First-principles data

Task: estimate the a mean-field microkinetic model on optB88-vdW//rev-vdW-DF2 (worse than guessing on published processes) result for thermally activated ALD of ruthenium on Ru(0001) using Ru(η5-C5H4Et)(η5-2,4-Me2C5H5)/O3 cycles (doses: 10 Pa for 2 s then 100 Pa for 10 s, with 5 s purges, dmpd: 2,4-dimethylpentadienyl) (remark: this model missed its lab check; the model has no sink for the precursor's carbon, so any that stays limits growth; no growth of Ru, with solid RuO2 favoured; that may be false, as this functional puts deposition too far uphill).
Answer: net GPC (Ru, 100 °C) 0.00 atoms/nm² and net GPC (Ru, 200 °C) 0.00 atoms/nm²